molybdenum (space group Im-3m), random substitution of molybdenum by germanium, 3.0 per 100 lattice sites; LDA on PBEsol geometries; DOS at E$_{F}$ 0.57 states/(eV atom)
Pd2Al3 (space group P-3m1), free-standing 0.76 nm diameter [2-1-10] nanowire, 12 atoms per repeat, as Al7Pd5; PBEsol on rescaled r2SCAN geometries (remark: partly reconstructed from the ideal cut); DOS at E$_{F}$ 0.430 states/(eV atom)
purple gold (space group Fm-3m), freestanding 0.85 nm (110) film, 4 atomic layers; PBEsol on rescaled r2SCAN geometries; DOS at E$_{F}$ 0.429 states/(eV atom)
vanadium disilicide (space group P6$_{2}$22), freestanding 1.13 nm (10-10) film, 17 atomic layers, both faces Si-terminated and cut 0.64 Å above the next Si layer; DFT-r2SCAN (remark: magnetic here, unlike the bulk, perhaps spuriously; functionals differ widely on its moments); DOS at E$_{F}$ 0.375 states/(eV atom)